Computed values

Within r2SCAN+rVV10, Mo(110) with adsorbed InCl₃ and no other surface species or termination layer (coverage 0.89 per nm², reacted: split into In (on Mo) and 3 × Cl (on Mo), 3 In-Cl bonds opened) is found to have a net Bader charge on the adsorbate's original atoms of -1.86 e and a work function change on adsorption of -0.28 eV.
Zr–O bond cleavage in ZrF₃-OZr(OH)₃ (a cluster model of ZrO₂) by H₃PO₄ in aqueous solution (3 further explicit waters, etchant at 1 mol/L, a path on which the metal first binds the new group) was studied in ωB97M-V/SMD//B3LYP-D4 (remark: this method missed its lab check; includes the metal's uptake of water; the metal may hold too few waters; forms with a further bridge, which can be much lower, were left out), where its electronic energy of the third intermediate relative to the separated reactants (with the bond whole and a new group other than water on the metal) equals -231.8 kJ/mol, its electronic energy of the fourth transition state relative to the separated reactants (Zr-O breaks) equals -163.5 kJ/mol and its electronic energy of the product complex relative to the separated reactants equals -182.8 kJ/mol.
Within r2SCAN+rVV10, polar orthorhombic HfO₂ (space group 29) with cation-site Nd at 12.5% and compensating O vacancies on 3.12% of the O sublattice (stress-free, one quasi-random Hf28Nd4O62 cell, single domain, axis 1 the long one and 3 along the polarization as counted from fluorite) (remark: not checked against measurements; the polar phase is strongly distorted) is found to have a piezoelectric constant e33 of -0.39 C/m², a piezoelectric constant e31 of -0.18 C/m², a piezoelectric constant e32 of -0.54 C/m², a piezoelectric constant e15 of 0.24 C/m² and a piezoelectric constant e24 of 0.65 C/m².
CH₂CHCHCH₂ adsorbed on the Ru(0001) surface was studied in detailed balance with unit sticking on optB88-vdW//rev-vdW-DF2 (remark: the same calculation in rev-vdW-DF2 missed its lab check on binding energies), where its log10 of the desorption rate constant in s⁻¹ (200 °C) equals -6.2, its log10 of the desorption rate constant in s⁻¹ (300 °C) equals -2.0 and its log10 of the desorption rate constant in s⁻¹ (400 °C) equals 1.0.
the gas-phase dissociative electron attachment e⁻ + SiMe2I → SiMe2⁻ + I was studied in CCSD(T)//ωB97X-D3(BJ) (remark: not checked against measurements), where its thermochemical threshold energy at 0 K equals 1.80 eV.
Within LAK on r2SCAN geometries, an In atom (bonded to 5 O; 3.98 Å from the defect) at an O vacancy holding two H (charge +2; as one H on metal and a hydroxyl; the missing O was bonded to 1 In, 1 Ga and 1 Zn; nearest metals Ga at 1.8 Å, In at 2.1 Å, Zn at 2.6 Å, Ga at 3.1 Å and Zn at 3.8 Å) in low-density non-crystalline InGaZnO₄ (mass density 4.75 g/cm³) (remark: such values missed their lab check, which had only other elements; a learned potential made the glass) is found to have a quadrupole coupling C_Q of ¹¹⁵In of 418 MHz.
Within rev-vdW-DF2//r2SCAN+rVV10, the reaction ZrCl* + F* + SiCl4(g) → ZrCl2* + SiFCl3(g) at a top Zr atom (originally bonded to 6 F) on β-ZrF₄ (1̄11) surface (1.80 nm² cell) (remark: not checked against measurements) is found to have a reaction energy of the ligand's uptake of 0.04 eV.
Ti-substituted Cu(110) (one host atom replaced in the top layer) was studied in r2SCAN+rVV10 on rescaled rev-vdW-DF2 geometries (remark: the same calculation in rev-vdW-DF2 missed its lab check on pure metals), where its substitution energy (Ti taken from solid Ti, Cu returned to solid Cu) equals 0.58 eV and its segregation energy (from the like site 3.7 Å deep, negative if this site is favored) equals 0.26 eV.